compound  system  theory  remark  E_des(etch product) [eV]
α-AlF3(01-12), five-coordinated site  reaction Al(Me2amd)2* + F* → Al vacancy + AlF(Me2amd)2(g) (Me2amd = N,N'-dimethylacetamidinate) at a top Al atom (originally bonded to 5 F), cell area 1.92 nm²  RPBE//r²SCAN+rVV10  not checked against measurements; a state may be metastable  1.09
fluorinated m-HfO2(-111), F areal density 18.3 × 10¹⁴ cm⁻²  reaction Hf(Me2amd)* + 3 F* → Hf vacancy + HfF3(Me2amd)(g) (Me2amd = N,N'-dimethylacetamidinate) at a top Hf atom (originally bonded to already come out onto the surface, 6.3 Å from its site, and has 6 F), 1.31 nm² cell of a rebuilt version of the surface  ωB97M-V//r²SCAN+rVV10  not checked against measurements; the surface has many rebuilt forms, and lower ones may exist; the surface is metastable, as it has a lower form  3.11
clean α-Al2O3(0001)  reaction Al(CF3COO)3* + 3 H* (on O) → Al vacancy holding 3 H + Al(CF3COO)3(g) at a top Al atom (originally bonded to 3 O), cell area 1.37 nm²  rev-vdW-DF2//r²SCAN+rVV10  not checked against measurements; a state may be metastable  5.62
fluorinated w-ZnO(10-10) (11.9 F/nm²)  reaction Zn(CH3)2* → Zn vacancy + Zn(CH3)2(g) at a top Zn atom (originally bonded to 4 F and 1 O), cell area 1.34 nm²  HSE06-D3(BJ)//r²SCAN+rVV10  not checked against measurements; a state may be metastable; the surface is metastable, as it has a lower form  1.12